First-principles data

At the PBEsol level, CsLi$_2$Cl$_2$I (No. 11) shows a static k value of 6.8.